| crystal | symmetry | case | method | remark | result |
|---|---|---|---|---|---|
| the reaction Si3H8* → SiH3SiH2* + SiH3* on Si-terminated PtSi(011) (axes b < a < c) precovered with 5.1 F per nm² | - | 1.58 nm² cell | rev-vdW-DF2 | not checked against measurements; it may split as it lands | reaction energy (each species adsorbed separately) -0.36 eV |
| amorphous aluminum tin zinc oxide (Al:Sn:Zn = 1:2:4 in atomic ratio) with interstitial hydrogen | - | avg. over sites | HSE06 (relaxed in HSE06) | a learned potential made the glass; not checked against measurements; leaves out levels buried in the valence band, so may be too shallow; some of its traps are shallow in r2SCAN, and may ionise in a larger cell | filled Kohn-Sham defect level relative to the conduction band minimum (charge -1, as a hydroxyl beside two trapped electrons) -1.41 eV |
| amorphous In-Ga-Zn oxide (In:Ga:Zn = 1:4:1) | - | O atom (bonded to 2 Ga and 1 Zn at 1.86 to 1.92 Å), defect-free, quenched sample 6 | HSE06 on r²SCAN geometries | such values missed their lab check; a learned potential made the glass | quadrupole coupling C_Q of ¹⁷O 4.62 MHz |
| anatase TiO2 (I41/amd) with Zr on 1.56% of the Ti sites (4.6×10²⁰ cm⁻³) | - | periodic array of neutral dopants, at the undoped r2SCAN lattice, no spin-orbit coupling | LAK on r²SCAN geometries | the same calculation in HSE06 missed its lab check | calculated change in the band gap on doping (between the host-like band edges) 0.017 eV |
| second intermediate in the cleavage of the Si–Ge bond of the SiGe cluster model Si(GeH3)(OH)2-GeH3 by HF2⁻ in aqueous solution | - | 1 further explicit water, etchant at 1 mol/L, associative path; at this point: with the bond broken and a new group on the center | ωB97M-V/SMD//B3LYP-D4 | - | intrinsic atomic orbital charge on the central Si 1.60 e; intrinsic atomic orbital charge on the leaving Ge -0.35 e; Si-F Wiberg bond order (new bond) 0.59 |
| the reaction AlH(CH3)2* → Al(CH3)2* + H* on Al-terminated γ-TiAl(110) precovered with 3.7 CH3CH(CH3)O per nm² | - | 1.37 nm² cell | rev-vdW-DF2 | this method puts whole depositions too far uphill; an adsorbed state may be short-lived; the layer rearranges into a higher form than its reference, and a lower one may exist; the search may have missed a lower arrangement of the layer | reaction energy (each species adsorbed separately) -0.95 eV |
| protonolysis reaction Rh(CH2CHCH2)(CO)2 + CH3C(O)OH → Rh(CH3C(O)O)(CO)2 + CH3CHCH2 in the gas phase | - | - | transition-state theory with Eckart tunneling on ωB97M-V//ωB97X-D3(BJ) | this method missed its lab check on rates; part of the path wasn't followed, so the barrier may be higher | log10 of the rate constant in cm³ molecule⁻¹ s⁻¹ (100 °C, high-pressure limit) -24.3; log10 of the rate constant in cm³ molecule⁻¹ s⁻¹ (200 °C, high-pressure limit) -22.5; log10 of the rate constant in cm³ molecule⁻¹ s⁻¹ (300 °C, high-pressure limit) -21.3; log10 of the rate constant in cm³ molecule⁻¹ s⁻¹ (400 °C, high-pressure limit) -20.4 |
| homogeneous gas-phase silylation step ScBr3 + Si2Cl6 → Sc(SiCl3)Br2 + SiBrCl3 | - | - | CCSD(T)//ωB97X-D3(BJ) | not checked against measurements; an atom bridges the metal and another atom in the product | reaction enthalpy at 298 K 63.4 kJ/mol |
| surface step MoF6* + H* → MoF5* + HF* on the Si-terminated Mo3Si(110) surface carrying 14.8 preadsorbed H per nm² | - | cell cross-section 1.35 nm^2 | harmonic transition-state theory on r²SCAN+rVV10//rev-vdW-DF2 | the same calculation in rev-vdW-DF2 missed its lab check on clean surfaces' barriers; the layer rearranges into a higher form than its reference, and a lower one may exist; may be too fast, as any rise to the separated fragments isn't counted | log10 of the forward rate constant in s⁻¹ (200 °C, per site at unit coverages) -8.2; log10 of the forward rate constant in s⁻¹ (300 °C, per site at unit coverages) -4.5; log10 of the forward rate constant in s⁻¹ (400 °C, per site at unit coverages) -1.9 |
| interstitial C near the interface of Al2O3 on 4H-SiC(0001) | - | 4.0 Å into the amorphous Al2O3 from interface 2, the C face, (000-1), of 4H-SiC against Al2O3, bonded to 1 Al + 2 O at charge +2, bonded to 5 Al at charge -4 | TASK | one site in one model; a metastable level in HSE06; not converged with the cell's size; the same calculation in HSE06 missed its lab check | transition level above valence band of 4H-SiC (+2/+1) 0.62 eV |
| α-cristobalite SiO2(101) with 4.9 single silanols per nm² | - | band of the O-H stretch of hydrogen-bonded OH bonded to Hf (mixed with the O-H stretch of weakly hydrogen-bonded OH bonded to Si; one mode per cell) at the reacting site after the step O-HfBr3* + H2O → O-HfBr2(OH)* + HBr (earlier: HfBr4 binds at O-H and loses Br as HBr), 1.6 nm² cell | rev-vdW-DF2 | not checked against measurements; the product may have lower forms | infrared intensity (per cell, field normal to the surface) 12 km/mol |
| a-In–Ga–Zn–O with cation ratio In:Ga:Zn = 2:1:2 | - | In atom (bonded to 5 O; 3.43 Å from the defect) at an O vacancy holding one H (charge +1; as H on metal; the missing O was bonded to 2 Ga and 1 Zn; nearest metals Ga at 1.7 Å, Zn at 2.1 Å, Ga at 2.8 Å, Zn at 2.9 Å and In at 3.4 Å) | r²SCAN | not checked against measurements; a learned potential made the glass; includes a lasting rearrangement of the glass; without the cell's charged background, about 0.2 eV higher per unit of positive charge; with the core hole its sign may differ | initial-state In 1s binding-energy shift (relative to its element's mean in the defect-free film) 0.17 eV; initial-state In 1s binding-energy shift (relative to the same atom without the defect) 0.07 eV |
| bixbyite indium(III) oxide | - | technetium-for-indium substitution, charge +3, spin 1/2, on the In site with 6 O at a mean 2.19 Å, about C2 symmetry, nucleus: O with 4 In at 2.12 to 2.24 Å, 4.2 Å from the atom with the most spin, mean of 2 alike | HSE | - | isotropic ¹⁷O hyperfine coupling a -3.23 MHz; axial ¹⁷O hyperfine coupling b (A∥ = a + 2b) -1.36 MHz; quadrupole coupling eQVzz/h of ¹⁷O -1.28 MHz; field-gradient asymmetry η 0.46; net spin on the atom (in its Voronoi cell) 0.007 electrons; net p spin on the atom (in its PAW sphere) 0.006 electrons |
| short-circuited W(110)/Pca2_1-ZrO2(001)/W(110) heterostructure | - | 8 cation planes thick, bcc W strained to fit the film, abrupt single-domain model, polarization counted from cubic fluorite, with 1 O added for each outermost cation at its top interface, polarized toward the top interface | RPBE on r²SCAN+rVV10 geometries | not checked against measurements; includes any change in the interface's reconstruction | energy change from the stoichiometric interface (relative to O2 at 0 K, uncorrected) -3.22 eV per O added |
| Zr | P63/mmc | cleavage on the (11-20) plane, cut between atomic planes 1.62 Å apart | PBEsol on rescaled r²SCAN geometries | not checked against measurements; may be of another magnetic state | relaxed work of separation (both faces together, in the 1×1 cell) 3.68 J/m²; rigid work of separation (both faces together, unrelaxed) 3.90 J/m²; peak traction (in rigid separation, estimated at r2SCAN's peak opening) 17.7 GPa |
| amorphous HfO2 with 6.7 OH per nm², then modified (OH replaced by F: 3.3 per nm²) | - | recoil ejection of F from the surface, kick along the outward normal to the F atom, which has 2 F-Hf bonds to the surface and lies 1.93 Å below the highest atom, 1.19 nm² cell at 0 K, one trajectory after a recoil of 9.932 eV | r²SCAN molecular dynamics | the fragment may still share charge with the slab where its flight was stopped; a learned potential made the glass | gain in potential energy (at 5.42 fs) 0.60 eV; gain in potential energy (at 11.14 fs) 2.06 eV; gain in potential energy (at 16.38 fs) 3.47 eV; gain in potential energy (at 23.51 fs) 4.80 eV; gain in potential energy (at 31.67 fs) 5.64 eV; gain in potential energy (at 39.13 fs) 6.19 eV |